Computed values

Compound  Space group  System  Theory  Mean density of states in a window of roughly ±0.2 eV centred on E_F [states/eV per atom]
β-brass (CuZn)  Pm-3m, no. 221  (110) facet, 12.3 Å film  PBEsol  0.292